Computed values

crystal  system  functional  remark  result
a-In-Zn-O (cation ratio In:Zn = 1:5)  Zn atom (bonded to 3 O and 1 H; to 4 O without the defect; 1.73 Å from the defect) at an O vacancy holding one H (charge +1; as H on metal; the missing O was bonded to 1 In and 3 Zn; nearest metals Zn at 2.1 Å, Zn at 2.2 Å, Zn at 2.4 Å, In at 2.4 Å and Zn at 3.1 Å)  HSE06 on r2SCAN geometries  such values missed their lab check; a learned potential made the glass  ⁶⁷Zn quadrupolar coupling constant C_Q 14.0 MHz
the reaction Ti(CH3CH(CH3)O)* → Ti* + CH3CH(CH3)O* on Si/Ti-terminated Ti5Si3(0001)  -  harmonic transition-state theory on r2SCAN+rVV10//rev-vdW-DF2  the same calculation in rev-vdW-DF2 missed its lab check on barriers; run without spin, with rev-vdW-DF2's change with spin added; the program warned about an electronic state  log₁₀ of the forward rate constant kf (s⁻¹) at 200 °C 4.8; log₁₀ of the forward rate constant kf (s⁻¹) at 300 °C 6.1; log₁₀ of the forward rate constant kf (s⁻¹) at 400 °C 7.1; log10 kb (s⁻¹ per site, unit coverages) at 300 °C 2.0